DFT results

Calculations on MnFe6In4TiO18 [P21212, No. 18] with r2SCAN+U yield a largest atomic moment of 4.24 μB, a magnetisation of 0.00 T and a lead of parallel spins over the best other order of -187 meV per magnetic atom.
With DFT-r2SCAN, we obtain for Fe7Ge [I4/mmm, No. 139] a largest atomic moment of 2.91 μB, a magnetisation of 2.23 T, a size of the spin polarisation at Fermi level of 32 % and a lead of parallel spins over the best other order of 85 meV per magnetic atom.
Calculations on Sc3CrC4 [P63/mmc] with DFT-r2SCAN yield a largest atomic moment of 1.24 μB, a magnetisation of 0.00 T, a size of the spin polarisation at Fermi level of 0.00 % and a lead of parallel spins over the best other order of -59 meV per magnetic atom.
Calculations on CrTiNb8O7 [P4/mmm, No. 123] with DFT-r2SCAN (remark: the magnetic order is undecided) yield a largest atomic moment of 3.09 μB, a magnetisation of 0.00 T, a size of the spin polarisation at Fermi level of 0.00 % and a lead of parallel spins over the best other order of -3 meV per magnetic atom.
With r2SCAN+rVV10, we obtain for CoTiW2S6 [P312, No. 149] (remark: the magnetic order is undecided) a largest atomic moment of 0.98 μB, a magnetisation of 0.04 T, a size of the spin polarisation at Fermi level of 27 % and a lead of parallel spins over the best other order of 0.0 meV per magnetic atom.
Calculations on PtV2Te3 [P21/m] with r2SCAN+rVV10 yield a largest atomic moment of 1.99 μB, a magnetisation of 0.00 T, a size of the spin polarisation at Fermi level of 0.00 % and a lead of parallel spins over the best other order of -16 meV per magnetic atom.
With DFT-r2SCAN, we obtain for Na2MnSc2O5 [P3m1, No. 156] a largest atomic moment of 3.82 μB, a magnetisation of 0.00 T and a lead of parallel spins over the best other order of -233.4 meV per magnetic atom.
With DFT-r2SCAN, we obtain for CaMnZnP2 [P2/m, No. 10] a largest atomic moment of 3.84 μB, a magnetisation of 0.00 T and a lead of parallel spins over the best other order of -275 meV per magnetic atom.
Calculations on CrSnS2 [P2/c] with DFT-r2SCAN yield a largest atomic moment of 2.62 μB, a magnetisation of 0.00 T, a size of the spin polarisation at Fermi level of 0.00 % and a lead of parallel spins over the best other order of -7 meV per magnetic atom.
With DFT-r2SCAN, we obtain for NbCr3C3 [R3m, No. 160] a largest atomic moment of 2.14 μB, a magnetisation of 0.43 T, a size of the spin polarisation at Fermi level of 4 % and a lead of parallel spins over the best other order of -112 meV per magnetic atom.
Calculations on Fe5Ir2Ga [P4/mmm, No. 123] with DFT-r2SCAN yield a largest atomic moment of 3.14 μB, a magnetisation of 1.77 T, a size of the spin polarisation at Fermi level of 64 % and a lead of parallel spins over the best other order of 14 meV per magnetic atom.
Calculations on Sc3O4 [P-3, No. 147] with DFT-r2SCAN (remark: the magnetic order is undecided) yield a largest atomic moment of 0.63 μB, a magnetisation of 0.04 T and a size of the spin polarisation at Fermi level of 16 %.